| crystal | symmetry | functional | result |
|---|---|---|---|
| monoclinic SrCaBi4 | Pm | r2SCAN+rVV10 | ε_2 at 0.5 eV excluding the intraband (Drude) term 41; ε_2 at 0.75 eV excluding the intraband (Drude) term 32; ε_2 at 1 eV excluding the intraband (Drude) term 30; ε_2 at 1.25 eV excluding the intraband (Drude) term 23; ε_2 at 1.5 eV excluding the intraband (Drude) term 20; ε_2 at 2 eV excluding the intraband (Drude) term 15 |
| orthorhombic AgSe2O5 | Pbcn | r²SCAN | net magnetization 0.00 Bohr magnetons per atom |
| tetragonal TiCrAl6 | P4/mmm | r²SCAN | K_0 110 GPa |
| tetragonal ScPdZn | I4mm | r²SCAN | λ_dip (reflectance) 400 nm; R at the reflectance dip 38 % |
| tetragonal Ca2ScRh5B2 | P4/mbm | r²SCAN | calculated electronic band gap 0.00 eV |
| orthorhombic YSc2Pt | Cmcm | r²SCAN | net magnetization 0.00 Bohr magnetons per atom |
| monoclinic Pd2InSi | P2_1/c | r²SCAN | intraband plasma frequency 3.79 eV; √⟨v_F²⟩ 6.34 ×10⁵ m/s; electrical resistivity times electron MFP 22.8 ×10⁻¹⁶ Ω m²; minimum plasma energy ħω_p 3.24 eV; plasma frequency along the direction where it is highest 4.41 eV; resistivity scaling figure of merit ρλ for the best axis 17.6 ×10⁻¹⁶ Ω m² |
| triclinic Mn(SO4)F | P-1 | r2SCAN+U | ratio of bulk modulus to shear modulus 1.74; P-wave velocity V_P 5.28 km s⁻¹; transverse sound velocity 3.02 km s⁻¹; Debye sound velocity v_D 3.35 km s⁻¹; Debye temperature θ_D 433 K; κ_L,min 1.2 W m⁻¹ K⁻¹ |
| Rb3IrF8 | P63mc | r²SCAN | mean Bader atomic volume of rubidium 25.2 Å3; mean Bader atomic volume of iridium 10.9 Å3; mean Bader atomic volume of fluorine 15.0 Å3 |
| trigonal BaCaHgCl6 | P-31c | r2SCAN+rVV10 | 5p-projected electron count per Ba site in the occupied bands 6.0; Ba 5p-band center vs. VBM (occupied states) -10.72 eV; 5d-projected electron count per Hg site in the occupied bands 10; Hg 5d-band center vs. VBM (occupied states) -4.84 eV; 3p-projected electron count per Cl site in the occupied bands 5.7; Cl 3p-band center vs. VBM (occupied states) -1.27 eV |
| cubic Ga4As3P | P-43m | r²SCAN | single-crystal elastic constant C11 123 GPa; single-crystal elastic constant C12 52.6 GPa; single-crystal elastic constant C44 63.3 GPa |
| monoclinic PuV3O9 | C2/c | r2SCAN+U | 6d-projected electron count per Pu site in the occupied bands 1.1; Pu 6d-band center vs. VBM (occupied states) -4.78 eV; 5f-projected electron count per Pu site in the occupied bands 5.1; Pu 5f-band center vs. VBM (occupied states) -0.48 eV; 3d-projected electron count per V site in the occupied bands 2.9; V 3d-band center vs. VBM (occupied states) -5.31 eV |
| tetragonal Ir3InAl2 | P4/mmm | r²SCAN | (ρλ)_max (worst transport axis) 16.1 ×10⁻¹⁶ Ω m² |
| L12 PdAu3 | Pm-3m | r²SCAN | mean Bader atomic volume of palladium 15.3 Å3; mean Bader atomic volume of gold 17.3 Å3 |
| monoclinic Na2Pa2USe6 | C2/m | r2SCAN+rVV10 | average Bader charge of Na 0.86 e; average Bader charge of Pa 1.96 e; average Bader charge of U 1.79 e; average Bader charge of Se -1.24 e |
| tetragonal Ni2Pt3Zn | P4/mmm | r²SCAN | unscreened Drude ħω_p 6.17 eV; minimum unscreened plasma energy over polarizations 5.49 eV; localized surface plasmon resonance quality factor −ε_1/ε_2 at 633 nm 0.32; α_s (opaque sample) 31 %; visible transmittance T_vis at a film thickness of 10 nm 20 %; width of the energy range where the principal components of Re ε differ in sign 0.00 eV |